formula  space group  case  method  remark  result  measured
monoclinic CuLi₅O₄  C2/m, No. 12  -  WC  doubtful: it includes the strain energy of another functional's geometry  E_f -1.62 eV/atom  -
tetragonal palladium silicide  P4/nmm, No. 129  -  r2SCAN+rVV10  doubtful: it includes the strain energy of another functional's geometry  E_f -0.63 eV/atom  Pd2Si (P-62m): formation enthalpy -240 kJ/mol (298 K)
orthorhombic MoNb₂Te₁₆V₄W  Amm2, No. 38  -  LDA  -  electronic density of states near the Fermi level (within about 0.4 eV) 0.571 states/eV per atom; spin polarisation of the electronic states near the Fermi level -9.08 %; largest atomic spin magnetic moment 1.044 μ_B  -
Hf2Fe3Sn  P63/mmc  neutral Hf vacancy, 36-atom cell  r2SCAN+rVV10  doubtful  net spin magnetic moment per cell 30 μ_B  -